With HSE06 on r²SCAN geometries, we obtain for a Ga atom (bonded to 4 O; 3.82 Å from the defect) at an O vacancy holding one H (charge +1; as H on metal; the missing O was bonded to 1 In and 3 Zn; nearest metals Zn at 1.9 Å, Zn at 1.9 Å, Zn at 2.3 Å, In at 2.4 Å and Ga at 3.6 Å) in a-InGaZnO4 obtained at a quenching rate of 270 K ps⁻¹ (remark: such values missed their lab check; a learned potential made the glass) a nuclear quadrupole coupling constant C_Q of ⁷¹Ga of 14.0 MHz.

With HSE06 on r²SCAN geometries, we obtain for a Ga atom (bonded to 5 O; 3.92 Å from the defect) at an O vacancy (charge 0; the missing O was bonded to 4 Ga; nearest metals Ga at 1.5 Å, Ga at 1.8 Å, Ga at 2.3 Å, Ga at 2.3 Å and Ga at 3.4 Å) in amorphous Ga2O3 (a-Ga2O3) (remark: such values missed their lab check; a learned potential made the glass) a nuclear quadrupole coupling constant C_Q of ⁷¹Ga of 17.9 MHz.

Calculations on a Ga atom (bonded to 4 O at 1.82 to 1.86 Å) (the highest in coupling of 3 such) in amorphous mixed oxide of indium, gallium and zinc in the atomic proportions 1:3:2 (defect-free, quenched sample 7) with LAK on r²SCAN geometries (remark: such values missed their lab check; a learned potential made the glass) yield a nuclear quadrupole coupling constant C_Q of ⁷¹Ga of 11.1 MHz.

With DFT-r2SCAN, we obtain for a Ga atom (neighbours O at 1.84, 1.86, 1.99, 2.01 and 2.11 Å; nearest metal Ga at 2.83 Å; 3.4 Å from the defect) at interstitial H (charge +1; as a hydroxyl; nearest metals Ga at 2.4 Å, Ga at 2.6 Å, Ga at 2.6 Å, Ga at 2.8 Å and Ga at 3.4 Å) in amorphous GaZnO_x (Ga/Zn = 5/1) (remark: such values missed their lab check; a learned potential made the glass; includes a lasting rearrangement of the glass) a nuclear quadrupole coupling constant C_Q of ⁷¹Ga of -17.2 MHz and an EFG asymmetry parameter η of 0.84.

Calculations on a Ga atom (bonded to 4 O; 2.91 Å from the defect) at an O vacancy (charge +2; the missing O was bonded to 1 In, 1 Ga and 2 Zn; nearest metals In at 2.2 Å, Zn at 2.6 Å, Zn at 2.8 Å, Ga at 2.9 Å and Zn at 3.0 Å) in amorphous mixed oxide of indium, gallium and zinc in the atomic proportions 5:1:6 with HSE06 on r²SCAN geometries (remark: such values missed their lab check; a learned potential made the glass; the structure isn't a minimum in HSE06) yield a nuclear quadrupole coupling constant C_Q of ⁷¹Ga of 20.3 MHz.